Relaxed structures from a DFT study of interstitial B at the 30° Shockley partial in C (Fd-3m)

They can include metastable forms and reference structures, such as a clean host or a free molecule. Learned potentials proposed many of the starting structures, and made any amorphous part.

The defect in the perfect supercell (BC576, charge +1), relaxed in r2SCAN:
577
Lattice="13.0796 -12.3316 0 13.0796 12.3316 0 0 0 10.0687" pbc="T T T"
C 13.08 -10.791 0
C 14.533 -10.278 0
C 10.172 -8.735 0.002
C 14.53 -8.738 0.001
C 11.624 -8.223 0.002
C 15.982 -8.224 0.002
C 7.267 -6.68 0.001
C 11.623 -6.683 0.002
C 15.976 -6.684 0.004
C 8.719 -6.168 0.001
C 13.075 -6.169 0.003
C 17.424 -6.166 0.01
C 8.719 -4.627 0
C 13.07 -4.628 0.004
C 17.375 -4.62 0.033
C 5.816 -4.112 -0.001
C 10.17 -4.114 0.001
C 14.518 -4.112 0.007
C 10.17 -2.574 0
C 14.52 -2.57 0.005
C 23.264 -2.566 0.001
C 18.841 -2.536 0.035
C 7.267 -2.059 -0.001
C 11.623 -2.061 0.001
C 15.969 -2.051 0.009
C 11.625 -0.521 0
C 15.976 -0.51 0.006
C 20.318 -0.46 0.033
C 24.71 -0.511 -0.001
C 0.003 0.001 -0.001
C 13.077 -0.005 0.001
C 17.427 0.009 0.009
C 21.792 0.01 0.01
C 4.359 1.538 -0.001
C 17.433 1.548 0.005
C 21.797 1.548 0.004
C 14.533 2.052 0
C 18.887 2.065 0.006
C 23.251 2.056 0.002
C 5.809 3.589 -0.001
C 18.891 3.601 0.003
C 15.989 4.11 -0.001
C 20.345 4.112 0.002
C 7.264 5.637 0.001
B 8.806 7.644 0.048
C 18.781 -4.094 0.064
C 20.291 -1.961 0.063
C 10.914 6.154 1.249
C 12.352 -10.278 1.26
C 12.351 -8.738 1.26
C 16.71 -8.738 1.26
C 9.445 -8.222 1.261
C 13.803 -8.224 1.261
C 9.445 -6.681 1.26
C 13.8 -6.684 1.262
C 18.159 -6.682 1.263
C 6.541 -6.166 1.259
C 10.897 -6.169 1.26
C 15.25 -6.169 1.265
C 19.612 -6.167 1.262
C 6.542 -4.626 1.258
C 10.896 -4.628 1.26
C 15.236 -4.626 1.273
C 19.582 -4.618 1.278
C 7.993 -4.113 1.258
C 12.346 -4.115 1.262
C 16.673 -4.108 1.283
C 21.02 -4.076 1.27
C 3.637 -2.57 1.257
C 7.993 -2.572 1.258
C 12.347 -2.574 1.261
C 16.687 -2.563 1.275
C 21.052 -2.54 1.278
C 5.089 -2.057 1.257
C 9.445 -2.06 1.258
C 13.797 -2.058 1.263
C 22.522 -2.052 1.262
C 18.134 -2.036 1.284
C 0.729 -0.515 1.257
C 5.087 -0.516 1.257
C 9.446 -0.52 1.257
C 13.801 -0.517 1.261
C 18.149 -0.497 1.275
C 22.523 -0.51 1.262
C 2.182 -0.001 1.258
C 6.54 -0.004 1.257
C 10.899 -0.009 1.258
C 15.252 0.001 1.263
C 19.601 0.031 1.282
C 23.979 0.001 1.259
C 2.18 1.539 1.259
C 6.539 1.536 1.257
C 10.903 1.53 1.256
C 15.257 1.541 1.26
C 23.978 1.541 1.26
C 19.61 1.559 1.272
C 7.993 2.047 1.256
C 12.355 2.047 1.256
C 3.632 2.053 1.259
C 16.709 2.058 1.262
C 21.069 2.061 1.265
C 7.994 3.587 1.256
C 12.36 3.587 1.254
C 16.713 3.598 1.259
C 21.072 3.599 1.262
C 5.083 4.107 1.259
C 9.456 4.085 1.256
C 13.812 4.105 1.255
C 18.166 4.113 1.261
C 9.46 5.621 1.254
C 13.816 5.646 1.254
C 18.169 5.653 1.258
C 15.268 6.163 1.255
C 10.932 7.702 1.254
C 15.271 7.705 1.256
C 12.379 8.218 1.256
C 16.72 8.22 1.257
C 12.361 9.762 1.256
C 13.812 10.276 1.256
C 13.079 -10.792 2.518
C 14.532 -10.279 2.518
C 10.172 -8.736 2.519
C 14.53 -8.738 2.519
C 11.624 -8.224 2.519
C 15.983 -8.224 2.519
C 7.267 -6.68 2.518
C 11.623 -6.683 2.519
C 15.98 -6.683 2.522
C 8.719 -6.168 2.518
C 13.074 -6.17 2.521
C 17.432 -6.168 2.524
C 8.719 -4.627 2.518
C 13.07 -4.628 2.523
C 17.42 -4.625 2.532
C 5.817 -4.112 2.516
C 10.17 -4.114 2.518
C 14.517 -4.113 2.527
C 18.871 -4.108 2.537
C 5.815 -2.571 2.516
C 10.17 -2.574 2.518
C 14.521 -2.571 2.525
C 18.878 -2.562 2.533
C 23.253 -2.57 2.514
C 2.911 -2.056 2.515
C 7.267 -2.058 2.516
C 11.622 -2.061 2.518
C 15.971 -2.052 2.529
C 20.333 -2.04 2.537
C 2.908 -0.515 2.516
C 7.266 -0.518 2.516
C 11.625 -0.522 2.517
C 15.976 -0.511 2.525
C 20.337 -0.5 2.532
C 24.706 -0.515 2.517
C 0.001 -0.002 2.516
C 4.361 -0.002 2.516
C 8.719 -0.006 2.515
C 13.077 -0.005 2.518
C 17.428 0.008 2.529
C 21.796 0.003 2.523
C 4.36 1.539 2.517
C 8.721 1.534 2.514
C 13.081 1.535 2.515
C 17.434 1.548 2.524
C 21.797 1.544 2.522
C 10.177 2.042 2.514
C 5.813 2.052 2.516
C 14.533 2.052 2.517
C 18.887 2.066 2.526
C 23.252 2.055 2.519
C 5.812 3.593 2.516
C 10.18 3.58 2.512
C 14.537 3.593 2.514
C 18.891 3.602 2.522
C 7.266 4.105 2.514
C 11.633 4.1 2.51
C 15.989 4.11 2.516
C 20.346 4.112 2.52
C 7.265 5.649 2.514
C 11.637 5.642 2.507
C 15.993 5.65 2.514
C 8.72 6.159 2.501
C 13.091 6.16 2.51
C 17.444 6.166 2.516
C 8.713 7.709 2.503
C 13.097 7.703 2.511
C 17.446 7.707 2.515
C 10.177 8.22 2.501
C 14.546 8.219 2.513
C 14.539 9.761 2.514
C 11.629 10.275 2.513
C 12.352 -10.279 3.777
C 12.351 -8.738 3.777
C 16.711 -8.737 3.777
C 9.445 -8.223 3.778
C 13.804 -8.224 3.778
C 9.445 -6.682 3.777
C 13.802 -6.683 3.779
C 18.164 -6.682 3.779
C 6.542 -6.166 3.776
C 10.897 -6.169 3.778
C 15.254 -6.169 3.781
C 6.542 -4.625 3.775
C 10.895 -4.628 3.778
C 15.249 -4.627 3.784
C 19.615 -4.626 3.785
C 7.993 -4.113 3.776
C 12.345 -4.115 3.779
C 16.702 -4.111 3.788
C 21.072 -4.113 3.77
C 3.638 -2.57 3.773
C 7.993 -2.572 3.775
C 12.347 -2.574 3.778
C 16.702 -2.568 3.786
C 21.07 -2.569 3.785
C 5.089 -2.057 3.774
C 9.444 -2.06 3.775
C 13.797 -2.058 3.78
C 18.156 -2.052 3.789
C 22.526 -2.057 3.776
C 0.729 -0.516 3.774
C 5.088 -0.516 3.774
C 9.446 -0.521 3.774
C 13.801 -0.517 3.778
C 18.159 -0.509 3.786
C 22.525 -0.515 3.779
C 2.182 -0.001 3.775
C 6.54 -0.003 3.774
C 10.9 -0.01 3.773
C 15.252 0.001 3.78
C 19.613 0.006 3.787
C 23.979 -0.002 3.776
C 2.18 1.539 3.776
C 6.54 1.537 3.774
C 10.903 1.527 3.77
C 15.257 1.541 3.777
C 19.616 1.547 3.783
C 23.978 1.54 3.777
C 7.994 2.048 3.772
C 12.356 2.046 3.771
C 3.633 2.053 3.776
C 16.709 2.059 3.779
C 21.071 2.056 3.78
C 7.995 3.59 3.77
C 12.361 3.586 3.768
C 16.714 3.598 3.776
C 21.072 3.597 3.779
C 5.085 4.108 3.776
C 9.452 4.097 3.764
C 13.813 4.104 3.77
C 18.166 4.114 3.778
C 9.453 5.642 3.757
C 13.818 5.646 3.767
C 18.169 5.653 3.776
C 6.539 6.163 3.776
C 10.909 6.157 3.761
C 15.269 6.163 3.77
C 10.909 7.701 3.757
C 15.273 7.705 3.769
C 12.366 8.217 3.763
C 16.721 8.22 3.772
C 12.358 9.76 3.77
C 13.811 10.275 3.772
C 13.079 -10.793 5.035
C 14.533 -10.279 5.035
C 10.172 -8.737 5.036
C 14.531 -8.738 5.036
C 11.624 -8.224 5.036
C 15.985 -8.224 5.036
C 7.267 -6.68 5.035
C 11.623 -6.683 5.036
C 15.983 -6.682 5.038
C 8.719 -6.168 5.035
C 13.075 -6.17 5.037
C 17.437 -6.168 5.039
C 8.719 -4.627 5.035
C 13.072 -4.628 5.037
C 17.434 -4.626 5.044
C 5.817 -4.112 5.033
C 10.17 -4.114 5.035
C 14.522 -4.113 5.038
C 18.892 -4.111 5.049
C 5.815 -2.571 5.033
C 10.17 -2.574 5.035
C 14.523 -2.571 5.038
C 18.887 -2.568 5.047
C 23.258 -2.574 5.029
C 2.912 -2.056 5.031
C 7.267 -2.058 5.033
C 11.622 -2.061 5.035
C 15.974 -2.054 5.039
C 20.343 -2.059 5.049
C 2.909 -0.515 5.033
C 7.266 -0.518 5.033
C 11.625 -0.522 5.033
C 15.978 -0.513 5.038
C 20.343 -0.512 5.044
C 24.707 -0.516 5.034
C 0.002 -0.002 5.033
C 4.361 -0.002 5.033
C 8.719 -0.007 5.032
C 13.077 -0.005 5.034
C 17.431 0.005 5.039
C 21.798 -0.002 5.039
C 4.36 1.539 5.034
C 8.721 1.533 5.029
C 13.081 1.535 5.032
C 17.435 1.546 5.037
C 21.798 1.541 5.038
C 10.179 2.038 5.024
C 5.814 2.052 5.033
C 14.533 2.052 5.033
C 18.889 2.062 5.038
C 23.252 2.053 5.036
C 5.814 3.593 5.033
C 10.185 3.572 5.016
C 14.537 3.593 5.031
C 18.892 3.6 5.036
C 7.268 4.103 5.03
C 11.638 4.095 5.021
C 15.989 4.11 5.033
C 20.346 4.111 5.036
C 7.27 5.645 5.029
C 11.646 5.636 5.015
C 15.993 5.65 5.031
C 8.73 6.147 5.013
C 13.096 6.158 5.021
C 17.444 6.166 5.033
C 8.731 7.697 5.011
C 13.106 7.702 5.016
C 17.446 7.707 5.032
C 10.192 8.215 5.013
C 14.55 8.219 5.023
C 14.54 9.761 5.029
C 11.632 10.274 5.03
C 9.482 5.59 6.244
C 10.969 7.691 6.244
C 12.352 -10.279 6.294
C 12.351 -8.738 6.294
C 16.712 -8.737 6.294
C 9.445 -8.223 6.294
C 13.804 -8.224 6.294
C 9.445 -6.682 6.294
C 13.802 -6.683 6.295
C 18.165 -6.682 6.296
C 6.541 -6.166 6.293
C 10.897 -6.169 6.294
C 15.254 -6.168 6.295
C 6.542 -4.626 6.292
C 10.896 -4.628 6.294
C 15.246 -4.627 6.295
C 19.625 -4.633 6.314
C 7.993 -4.113 6.293
C 12.347 -4.115 6.295
C 16.693 -4.109 6.294
C 21.099 -4.131 6.282
C 3.638 -2.57 6.29
C 7.992 -2.573 6.292
C 12.347 -2.574 6.294
C 16.697 -2.566 6.297
C 21.08 -2.576 6.314
C 5.089 -2.057 6.291
C 9.445 -2.06 6.292
C 13.799 -2.058 6.295
C 22.53 -2.061 6.294
C 18.147 -2.045 6.295
C 0.73 -0.515 6.291
C 5.088 -0.516 6.292
C 9.446 -0.52 6.291
C 13.802 -0.517 6.294
C 18.155 -0.505 6.296
C 22.526 -0.516 6.296
C 2.182 -0.001 6.292
C 6.54 -0.004 6.291
C 10.9 -0.01 6.29
C 15.253 0 6.295
C 19.608 0.014 6.294
C 23.98 -0.003 6.294
C 2.18 1.54 6.293
C 6.54 1.537 6.291
C 10.904 1.527 6.286
C 15.258 1.54 6.293
C 23.978 1.539 6.294
C 19.614 1.55 6.294
C 7.994 2.046 6.289
C 12.357 2.046 6.288
C 3.634 2.053 6.293
C 16.71 2.057 6.294
C 21.07 2.057 6.295
C 7.998 3.585 6.284
C 12.362 3.585 6.284
C 16.714 3.598 6.292
C 21.072 3.597 6.295
C 5.087 4.108 6.294
C 9.465 4.069 6.267
C 13.814 4.104 6.287
C 18.166 4.113 6.293
C 13.819 5.645 6.284
C 18.169 5.653 6.292
C 10.933 6.141 6.266
C 6.544 6.161 6.294
C 15.269 6.163 6.287
C 15.273 7.705 6.285
C 12.397 8.214 6.266
C 16.721 8.22 6.289
C 12.364 9.758 6.284
C 13.814 10.276 6.289
C 8.908 7.573 7.38
C 18.835 -4.091 7.548
C 23.258 -2.586 7.54
C 2.912 -2.056 7.549
C 20.305 -2.012 7.548
C 8.72 -0.007 7.549
C 8.722 1.532 7.547
C 13.081 1.535 7.549
C 10.18 2.036 7.543
C 10.188 3.567 7.537
C 14.537 3.593 7.548
C 7.27 4.102 7.55
C 11.639 4.094 7.542
C 15.989 4.11 7.55
C 7.281 5.649 7.54
C 11.648 5.635 7.537
C 15.992 5.65 7.548
C 8.783 6.051 7.489
C 13.098 6.157 7.541
C 17.444 6.165 7.55
C 13.111 7.7 7.536
C 17.445 7.706 7.549
C 10.301 8.197 7.488
C 14.552 8.218 7.543
C 14.541 9.761 7.547
C 11.634 10.272 7.549
C 13.079 -10.793 7.552
C 14.532 -10.279 7.552
C 10.172 -8.736 7.553
C 14.53 -8.738 7.553
C 11.624 -8.224 7.553
C 15.984 -8.224 7.553
C 7.267 -6.68 7.552
C 11.623 -6.683 7.553
C 15.98 -6.683 7.554
C 8.719 -6.168 7.552
C 13.075 -6.169 7.553
C 17.432 -6.166 7.553
C 8.719 -4.627 7.552
C 13.071 -4.628 7.553
C 17.404 -4.622 7.551
C 5.816 -4.112 7.55
C 10.17 -4.114 7.552
C 14.52 -4.113 7.554
C 5.815 -2.571 7.55
C 10.17 -2.574 7.552
C 14.522 -2.571 7.554
C 18.858 -2.548 7.554
C 7.267 -2.059 7.551
C 11.623 -2.061 7.552
C 15.972 -2.053 7.556
C 2.909 -0.515 7.55
C 7.266 -0.518 7.55
C 11.625 -0.521 7.551
C 15.977 -0.512 7.555
C 20.329 -0.486 7.551
C 24.707 -0.517 7.551
C 0.002 -0.002 7.551
C 4.361 -0.002 7.55
C 13.077 -0.005 7.551
C 17.429 0.007 7.556
C 21.794 0.003 7.553
C 4.36 1.54 7.551
C 17.434 1.546 7.554
C 21.797 1.544 7.554
C 5.814 2.051 7.551
C 14.533 2.052 7.551
C 18.887 2.063 7.554
C 23.251 2.054 7.553
C 5.814 3.594 7.551
C 18.891 3.601 7.552
C 20.345 4.111 7.553
C 8.553 7.823 8.658
C 12.352 -10.279 8.811
C 12.351 -8.738 8.811
C 16.71 -8.736 8.811
C 9.445 -8.222 8.812
C 13.803 -8.224 8.812
C 9.445 -6.681 8.811
C 13.801 -6.683 8.812
C 18.16 -6.678 8.813
C 6.541 -6.166 8.81
C 10.897 -6.169 8.812
C 15.251 -6.168 8.813
C 19.619 -6.156 8.819
C 6.542 -4.626 8.809
C 10.896 -4.628 8.811
C 15.241 -4.625 8.815
C 7.993 -4.113 8.81
C 12.346 -4.114 8.812
C 16.682 -4.107 8.82
C 3.637 -2.57 8.808
C 7.993 -2.573 8.809
C 12.347 -2.574 8.812
C 16.69 -2.563 8.819
C 5.089 -2.057 8.809
C 9.445 -2.06 8.81
C 13.798 -2.058 8.813
C 22.515 -2.063 8.819
C 18.137 -2.038 8.823
C 0.73 -0.515 8.809
C 5.087 -0.516 8.809
C 9.446 -0.52 8.809
C 13.801 -0.517 8.812
C 18.15 -0.5 8.818
C 22.52 -0.513 8.813
C 2.182 -0.001 8.809
C 6.54 -0.005 8.809
C 10.9 -0.009 8.809
C 15.253 0 8.813
C 19.602 0.023 8.82
C 23.978 -0.002 8.811
C 2.18 1.54 8.81
C 6.54 1.536 8.808
C 10.904 1.529 8.806
C 15.257 1.541 8.811
C 23.977 1.54 8.811
C 19.611 1.554 8.814
C 7.994 2.045 8.807
C 12.356 2.046 8.807
C 3.633 2.053 8.81
C 16.709 2.058 8.812
C 21.069 2.059 8.813
C 7.997 3.583 8.806
C 12.361 3.586 8.805
C 16.713 3.598 8.81
C 21.072 3.598 8.812
C 5.085 4.109 8.811
C 9.467 4.069 8.796
C 13.813 4.104 8.806
C 18.166 4.113 8.811
C 9.478 5.585 8.79
C 13.818 5.646 8.804
C 18.168 5.652 8.809
C 10.928 6.144 8.799
C 15.269 6.163 8.806
C 10.972 7.697 8.79
C 15.272 7.705 8.806
C 12.398 8.213 8.796
C 16.72 8.22 8.808
C 12.365 9.76 8.805
C 13.815 10.276 8.806
C 19.44 -4.589 8.868
C 20.977 -2.417 8.867
C 20.634 -3.805 8.966
C 5.815 -2.571 10.067
C 2.911 -2.056 10.067
C 2.908 -0.515 10.067
C 7.266 -0.518 10.067
C 4.361 -0.003 10.068
C 8.72 -0.007 10.067
C 8.721 1.533 10.066
C 13.081 1.535 10.067
C 5.811 2.049 10.067
C 10.178 2.039 10.066
C 10.184 3.574 10.064
C 14.537 3.593 10.066
C 7.26 4.095 10.065
C 11.636 4.097 10.063
C 11.643 5.639 10.061
C 15.992 5.65 10.066
C 8.734 6.06 10.054
C 13.094 6.158 10.063
C 17.444 6.165 10.068
C 13.103 7.701 10.064
C 17.445 7.706 10.067
C 10.276 8.24 10.054
C 14.548 8.218 10.066
C 14.54 9.761 10.066
C 11.637 10.284 10.065
